First-principles data

Ag5In3 [No. 164], (11-20) surface plane, 6.2 Å thick layer | PET-OMat-S (machine-learned potential) | surface energy 0.51 J/m2
delta-HfN, (110) surface plane, 14.5 Å thick layer | DFT (PBE) | surface energy 2.62 J/m2
rutile-type SiO2, (110) surface plane, 11.8 Å thick layer | DFT-LDA | surface energy 1.63 J/m2; vs lab value: SiO2 (amorphous): mean surface energy = 0.259 J/m² (296 K, surface in air, HF solution calorimetry)
Rb2KScH6 [No. 225], (110) surface plane, 13.0 Å thick layer | PET-MAD-S 1.6 (machine-learned potential) | surface energy 0.38 J/m2
NaYF4 [No. 166], (11-20) surface plane, 5.7 Å thick layer | WC (remark: doubtful: it includes the strain energy of another functional's geometry) | surface energy 0.48 J/m2
ZrSi2 [No. 70], (110) surface plane, 8.8 Å thick layer | PET-OMAD-S (machine-learned potential) | surface energy 2.03 J/m2
beta-GaN, (110) surface plane, 20.7 Å thick layer | DFT (PBEsol) | surface energy 1.94 J/m2
2H-BaMnO3 [No. 194], (11-20) surface plane, 11.5 Å thick layer | MACE-MPA-0 (machine-learned potential) (remark: not the ground state) | surface energy 0.84 J/m2
Ta2N [No. 162], (10-10) surface plane, 9.1 Å thick layer | DFT (PBEsol) | surface energy 3.18 J/m2
NbWMoSi6 [No. 42], (100) surface plane, 4.6 Å thick layer | r2SCAN meta-GGA (remark: doubtful: it includes the strain energy of another functional's geometry) | surface energy 2.14 J/m2
Ni3Sn [No. 59], (100) surface plane, 10.5 Å thick layer | r2SCAN meta-GGA | surface energy 1.58 J/m2
V2NbTa2C5 [Immm], (001) surface, 23.0 Å film | revPBE (remark: doubtful: it includes the strain energy of another functional's geometry) | surface energy 3.34 J/m2
MgSiO3 [No. 12], (100) surface plane, 18.8 Å thick layer | SevenNet-0 (machine-learned potential) | surface energy 0.14 J/m2
Zn2SiO4 [No. 55], (010) surface plane, 9.4 Å thick layer | MACE-MPA-0 (machine-learned potential) | surface energy 0.82 J/m2
CdZnTe2 [No. 31], (100) surface plane, 4.5 Å thick layer | PET-MAD-S 1.6+D3(BJ) (machine-learned potential) | surface energy 0.34 J/m2
Tl2VCS [P-6m2], (11-20) surface, 6.9 Å film | MACE-MPA-0 (machine-learned potential) | surface energy 0.25 J/m2
B19 MoPt, (001) surface plane, 9.8 Å thick layer | r2SCAN+rVV10 (remark: doubtful: it includes the strain energy of another functional's geometry) | surface energy 2.73 J/m2
Sn2SiC [No. 160], (11-20) surface plane, 3.8 Å thick layer | DFT (PBE) (remark: doubtful: it includes the strain energy of another functional's geometry) | surface energy 0.53 J/m2
BSbO4 [No. 82], (100) surface plane, 7.2 Å thick layer | rSCAN (remark: doubtful: it includes the strain energy of another functional's geometry) | surface energy 1.27 J/m2
PbSnSeTe [No. 160], (11-20) surface plane, 4.4 Å thick layer | PET-MAD-S 1.6 (machine-learned potential) | surface energy 0.19 J/m2
Li2AgAl [No. 216], (110) surface plane, 8.8 Å thick layer | PBE+D4 (remark: doubtful: it includes the strain energy of another functional's geometry) | surface energy 1.07 J/m2
rutile-type PdF2 [No. 136], (100) surface plane, 7.2 Å thick layer | PET-MAD-S 1.6 (machine-learned potential) | surface energy 0.73 J/m2
PdTeSe [No. 156], (11-20) surface plane, 3.9 Å thick layer | DFT (PBE) | surface energy 0.35 J/m2
MgHgS2 [No. 123], (110) surface plane, 10.9 Å thick layer | DFT (PBE) | surface energy 0.22 J/m2